{"compound": "Tl3SmY2Se6", "space_group": "C2/m", "method": "r2SCAN+rVV10", "average Bader volume of Tl [Å3]": 30.6, "average Bader volume of Sm [Å3]": 18.6, "average Bader volume of Y [Å3]": 15.3, "average Bader volume of Se [Å3]": 34.3}
{"compound": "Bi3O2(AsO4)2", "space_group": "P-1", "method": "DFT-r2SCAN", "enthalpy of formation [eV per atom]": -1.30}
{"compound": "Rb4AuO", "space_group": "Cmcm", "method": "r2SCAN+rVV10", "average Bader volume of Rb [Å3]": 41.9, "average Bader volume of Au [Å3]": 56.3, "average Bader volume of O [Å3]": 20.7}
{"compound": "K2SrCd2S4", "space_group": "C2/m", "method": "r2SCAN+rVV10", "VB1–VB2 splitting [eV]": 0.14}